* silicon (100) surface, 2×1 dimer reconstruction, with one chlorine atom on each dimer atom, reaction MoCl5 → MoCl4(Cl)* + Cl* (in which the surface's Si-Cl bond parts, with what it took from the surface in brackets), 1.18 nm² cell: r²SCAN+rVV10 dTS(Cl–Si) of the bond formed in the reaction 2.64 Å, dTS(Si–Cl) of the bond cleaved in the reaction 2.25 Å, lower bound on the imaginary frequency of the transition state 85 cm⁻¹, zero-point correction to the activation energy measured from the separated reactants 0.01 eV